* OH/H-terminated AlN(10-10) (one OH on each surface Al, one H on each surface N), band of the Al-O stretch of O bonded to Al and Hf (mixed with the Hf-O stretch of O bonded to Al and Hf; one mode per cell) at the reacting site after the step O-H* + HfCl4 → O-HfCl3* + HCl, lateral cell size 0.9 nm²: DFT (PBEsol) (remark: not checked against measurements; the product may have lower forms; rough, from few k-points) infrared intensity (per cell, summed over both in-plane directions) 150 km/mol
* ordered Hf0.5Zr0.5O2 (space group No. 7), complex formed by Mg incorporated on the Hf sublattice and N incorporated on the O sublattice, polar orthorhombic phase, Hf and Zr in alternate (001) planes, charge +2, spin 1/2, on the O site with 2 Hf and 1 Zr at a mean 2.11 Å, about C1 symmetry, nucleus: Zr with 7 O at 2.09 to 2.29 Å, 3.02 Å from the atom with the most spin: PBEsol on HSE06 geometries (remark: the isotropic part lacks core polarization) axial ⁹¹Zr hyperfine coupling b (A∥ = a + 2b) -3.99 MHz
* yttrium and vanadium co-doped HfO2, antipolar orthorhombic phase (Pbca), at 9.38% and 9.38% of cation sites, respectively, fully relaxed, single Hf26Y3V3O64 SQS: HSE06 on r2SCAN+rVV10 geometries (remark: not checked against measurements) theoretical band gap (counting any defect levels) 3.0 eV
* NH2 on NH-precovered Rh(211) (9.4 NH/nm²), simulation cell of 1.07 nm² in the surface plane: optB88-vdW//rev-vdW-DF2 (remark: the same calculation in rev-vdW-DF2 missed its lab check on clean surfaces) formation energy (against NH3(g) and H2(g)) -0.12 eV, change in adsorption energy from the clean surface (positive if weaker) 0.88 eV
* amorphous In-Ga-Zn oxide (In:Ga:Zn = 4:2:3), metal with a share of the trapped electrons at an O vacancy holding one H (charge -1; with two electrons trapped on metals): LAK on r2SCAN geometries (remark: such values missed their lab check, which had only other elements; a learned potential made the glass; most sites may ionize in a larger cell; some sites include a lasting rearrangement of the glass; most sites are probably less stable than at charge +1) size of the quadrupole coupling C_Q of ¹¹⁵In (mean over the 10 sites where it's bonded to 4 O) 242 MHz, size of the quadrupole coupling C_Q of ¹¹⁵In (mean over the 5 sites where it's bonded to 5 O) 212 MHz
* 4H-silicon carbide, complex formed by B incorporated on the Si sublattice and a C-on-Si antisite, 4H polytype, charge 0, spin 1/2, on the quasi-cubic site of Si and the quasi-cubic site of Si, about C1 symmetry, nucleus: C with 1 C at 1.67 Å and 3 Si at 1.92 to 1.94 Å, 2.53 Å from the atom with the most spin: hybrid DFT (HSE06) principal ¹³C hyperfine value (smallest in size) 42.9 MHz, principal ¹³C hyperfine value (middle in size) 43.1 MHz, principal ¹³C hyperfine value (largest in size) 60.0 MHz, core-polarization part of the isotropic ¹³C hyperfine coupling -4.98 MHz
* h-boron nitride (space group No. 194), complex formed by C incorporated on the B sublattice and Si incorporated on the B sublattice, at the measured lattice, charge +1, C1 symmetry, atom: the defect's C, with 3 N as neighbours: RPBE single-atom (Einstein) wavenumber (stiffest axis, with all other atoms held) 1242 cm-1
* GeSe (amorphous), reaction Ge-Se + HCl → Ge-Cl + H-Se of one molecule with one Ge-Se bond, single site selected for low E_TS, d(Ge–Se) = 2.41 Å, θ(Ge–Se–Ge) = 113°, attacked Ge bonded to 1 Se + 3 Ge, leaving Se to 2 Ge: PBE0-D3(BJ) on r2SCAN+rVV10 geometries (remark: not checked against measurements; a learned potential made the glass) energy of the molecule beside the bond before it reacts (relative to the free gas and the empty glass) -0.61 eV
* gas-phase dissociative electron attachment e⁻ + NbHEt4 → NbEt4 + H⁻: ωB97M-V//ωB97X-D3(BJ) (remark: not checked against measurements) thermochemical threshold energy at 0 K 1.51 eV
* amorphous oxide of In and Zn in the atomic ratio 1:2, O atom (bonded to 1 In and 3 Zn; 3.66 Å from the defect) at interstitial H (charge +1; as a hydroxyl; nearest metals Zn at 2.2 Å, In at 2.5 Å, In at 2.7 Å, Zn at 2.8 Å and Zn at 2.9 Å): HSE06 on r2SCAN geometries (remark: such values missed their lab check; a learned potential made the glass) quadrupole coupling C_Q of ¹⁷O -2.20 MHz
* adsorbate-free Cu (100) facet, As atom (bonded to 3 H, and to Cu of the surface) of intact adsorbed AsH3, 0.99 nm⁻² coverage: RPBE ΔSCF on r2SCAN+rVV10 geometries (remark: its lab check passed, but had no case like this; its calibration, in a metal, may not carry over) core-level As 3d5/2 binding energy (from the Fermi level, calibrated to one measured line) 42.77 eV
* acetylacetonate transfer from adsorbed Al(N(CH3)2)(acac) to the Al/Ru-terminated RuAl(110) surface leaving adsorbed Al(N(CH3)2), acac: acetylacetonate: rev-vdW-DF2 (remark: this method missed its lab check; DFT didn't follow the whole path) activation barrier from the adsorbed reactant 1.03 eV
* amorphous oxide of In and Ga in the atomic ratio 1:5, O atom (neighbours Ga at 1.80 Å (which has 4 O), Ga at 1.84 Å (3 O); 3.26 Å from the defect) at an O vacancy holding one H (charge -1; as H on metal; the missing O was bonded to 1 In and 2 Ga; nearest metals Ga at 1.8 Å, In at 2.1 Å, Ga at 2.1 Å, Ga at 3.4 Å and Ga at 3.6 Å): LAK ΔSCF on r2SCAN geometries (remark: not checked against measurements; a learned potential made the glass; metals trap two of the electrons, and in HSE06 such forms are almost never as stable as charge +1; without the cell's charged background, about 0.2 eV higher per unit of positive charge) core-level O 1s binding-energy shift (relative to its element's mean in the defect-free film) -1.42 eV
* inward diffusion of O at the Si-terminated C49-TiSi2(021) surface, axes a < c < b, the most weakly bound atom of an adsorbed layer of 4.9 O atoms/nm² (4 per cell), with the others left on the surface, from its most stable site on the surface to that up to 2.37 Å deep: RPBE + harmonic transition-state theory on rescaled rev-vdW-DF2 geometries and vibrations (remark: not checked against measurements; the real surface would probably be partly covered by its own adatoms) log10 of the rate constant in s⁻¹ (200 °C) -9.8, log10 of the rate constant in s⁻¹ (300 °C) -5.8, log10 of the rate constant in s⁻¹ (400 °C) -3.0
* amorphous In-Ga-Zn-O (In:Ga:Zn = 3:1:1), O atom (bonded to 1 Ga and 2 Zn; 3.15 Å from the defect) at an O vacancy holding one H (charge -1; as H on metal; the missing O was bonded to 2 In and 2 Zn; nearest metals Zn at 1.8 Å, Zn at 1.9 Å, In at 2.1 Å, In at 2.6 Å and Zn at 3.7 Å): DFT (r2SCAN) (remark: such values missed their lab check; a learned potential made the glass; it may ionize in a larger cell; metals trap two of the electrons, and in HSE06 such forms are almost never as stable as charge +1) quadrupole coupling C_Q of ¹⁷O 5.26 MHz, field-gradient asymmetry η 0.62
* wurtzite ZnO with Ca on 25% of the cation sites, (0001) film at +3% biaxial strain, one quasi-random Zn36Ca12O48 cell: DFT (r2SCAN) (remark: not checked against measurements) longitudinal sound speed along c at open circuit 5.73 km/s
* single N atom inserted into amorphous W2C, zero-point energy omitted, average of the model structures: PBEsol on rescaled r2SCAN geometries (remark: not checked against measurements; the chain of hops may not join up in DFT; for H in metallic glasses such barriers are mostly above the measured ones; a learned potential made the glass) activation energy of permeation (per atom, from N2 gas) 1.20 eV
* O/W(110) (2×1), 0.5 ML in threefold hollow sites, band of the antisymmetric N-C stretch of CH3 bonded to N (mixed with the rock of CH3 bonded to N; one mode per cell) at the reacting site after the step SiMe3(NMe2) → SiMe3* + NMe2*, lateral cell size 1.1 nm²: r2SCAN+rVV10 (remark: the product may have lower forms) mean length of the stretching bonds 1.468 Å, Cartesian force constant between the bond's two atoms (along the bond) 17.4 eV/Å², share of the named motion in the band 49 %
* F⁻-induced Si–O bond scission in the SiO2 model cluster SiF3-OSi(OH)3 in water, +1 explicit H2O, [etchant] = 1 M, associative route: LC-ωPBE-D3(BJ)/SMD//B3LYP-D4 (remark: this method missed its lab check; with so few waters the barrier may be far off) Gibbs energy barrier at 25 °C (largest rise from the reactants or any minimum reached first) 68.8 kJ/mol, log10 of the Eyring rate per bond in s⁻¹ (25 °C, 1 mol/L of etchant) 0.7
* substitutional Ru_Ti at the coincidence-site interface of C54-structure TiSi2(001) with bcc-Ta(110), solute areal density 1/(1.18 nm²), lattice-matched with 6:15 surface cells at a relative rotation of 10.7°, Ta lattice strained 1.6% and 0.2%, lattice parameters ordered a < b < c: RPBE (remark: the same calculation in r2SCAN missed its lab check; an idealized interface, with no sites tried inside the Ta; the conductor would break within itself first) Rice-Wang change in the work of separation per solute atom (negative if embrittling) (solute on the TiSi2 fracture surface) -0.07 eV
* amorphous Ga-Zn oxide (Ga:Zn = 2:1), O atom (bonded to 1 Ga and 3 Zn; 2.84 Å from the defect) at an O vacancy holding one H (charge +1; as H on metal; the missing O was bonded to 2 Ga and 2 Zn; nearest metals Zn at 1.9 Å, Ga at 1.9 Å, Zn at 2.4 Å, Ga at 2.4 Å and Zn at 3.4 Å): HSE06 on r2SCAN geometries (remark: such values missed their lab check; a learned potential made the glass) quadrupole coupling C_Q of ¹⁷O 1.82 MHz
* Nb(110) surface, no adsorbates or surface termination groups, reaction TiCl4 → TiCl3* + Cl* (dissociative adsorption), 1.23 nm² slab cell: r2SCAN+rVV10 (remark: not checked against measurements; a structure isn't fully relaxed) reaction energy (from the separated reactants to the product) -4.38 eV, reaction energy (from the separated reactants to the product, at the best site found) -4.86 eV
* m-zirconium oxide, complex formed by Ge incorporated on the Zr sublattice and an O-site vacancy, charge -1, spin 1/2, on the O site with 3 Zr at a mean 2.09 Å, about C1 symmetry, nucleus: Zr with 6 O at 2.04 to 2.28 Å, 2.89 Å from the atom with the most spin: r2SCAN on HSE06 geometries (remark: the isotropic part is numerically unsure by about 3 MHz; the isotropic part lacks core polarization; in a test radical the isotropic part was over 25% off the all-electron value) isotropic ⁹¹Zr hyperfine coupling a -23.4 MHz
* titanium trialuminide (space group No. 139), Cr diffusion via vacancies, starting from Cr_Al + V_Al, lowest-energy pair with Cr moved to the Ti site: optB86b-vdW on r2SCAN geometries (remark: the same calculation in r2SCAN missed its lab check; an upper bound) activation energy of diffusion at a fixed vacancy concentration 0.64 eV